{"formula": "NiPdSi2", "sg": "Pmc2_1", "case": "(010) slab, thickness t = 11.9 Å", "xc": "DFT (r2SCAN)", "E_vac − E_F [eV]": 4.29}
{"formula": "NbSi4W", "sg": "C2/m", "case": "Hf substituting for Nb, doped with 25% hafnium and biaxially strained by -3% in the (001) plane (tetragonal {101})", "xc": "DFT (PBEsol)", "unit-cell parameter a [Å]": 8.355, "cell parameter along the b axis [Å]": 3.131, "lattice parameter c [Å]": 6.644, "avg. dopant–NN distance (10 neighbors) [Å]": 2.670, "relative variation of the volume per atom [%]": 0.906}
{"formula": "CuLuS2", "sg": "P3m1", "case": "(11-20) slab, thickness t = 7.6 Å", "xc": "DFT (PBE)", "ionization potential [eV]": 4.55}
{"formula": "Al6Co2RhRu3", "sg": "P2/m", "case": "(100) slab, thickness t = 6.2 Å", "xc": "DFT (PBE)", "E_vac − E_F [eV]": 4.56}